a-InGaZnO4 obtained at a quenching rate of 3 K ps⁻¹, Zn atom (bonded to 4 O; 2.81 Å from the defect) at interstitial H (charge -1; as a hydroxyl; nearest metals In at 2.5 Å, Zn at 2.6 Å, In at 2.6 Å, Ga at 2.8 Å and Zn at 2.8 Å) by HSE06 on r²SCAN geometries (remark: such values missed their lab check; a learned potential made the glass; it may ionize in a larger cell; metals trap two of the electrons, and in HSE06 such forms are almost never as stable as charge +1) → ⁶⁷Zn quadrupole coupling C_Q (eQV_zz/h) 16.5 MHz